Computed values

NiPtNb2 (space group #65) / PET-OMat-S (machine-learned potential) / cell volume per atom 15 Å3/atom